Task: estimate the r²SCAN0 result for In₂Ga₃P₄Sb (Cm, no. 8) (under uniaxial strain of +2.4% in the [010] direction).
Answer: calculated VBM–CBM gap 2.31 eV

Q: What does r²SCAN give for Fe₂CrCSn (P4/mmm, no. 123) (remark: doubtful)?
A: The heat of formation is 0.15 eV atom⁻¹.

Task: estimate the PBEsol+DMFT result for Hf₂TiCrN₄ (Imma, no. 74) (Imma-ordered, unlike-pair fraction 62%).
Answer: calculated VBM–CBM gap 0.00 eV

Q: What does HSE give for Cu₂HgSnSTe₃ (Cm, no. 8) (under uniaxial strain of +1% in the [010] direction) (remark: doubtful)?
A: The calculated direct gap Eg,dir is 0.404 eV.

Q: What does MVS give for Rb₂Cd₂SbBi (P4mm, no. 99)?
A: The electron effective mass is 0.20 m₀.

Task: estimate the HSE result for BaAu2HfTe4 (I222).
Answer: heat of formation -0.83 eV atom⁻¹

Task: estimate the r²SCAN+rVV10 result for wolframite indium orthotantalate (P2/c, no. 13) (remark: doubtful: it includes the strain energy of another functional's geometry).
Answer: heat of formation -2.71 eV atom⁻¹

Q: What does rigid-ion Morse (force field) give for barium metasilicate (P2₁2₁2₁, no. 19) (-3.6% biaxial (100) strain at constant perpendicular cell length)?
A: The strain energy is 13.64 meV/atom and the direction-averaged in-plane stress σip (positive for tension) is -3.984 GPa.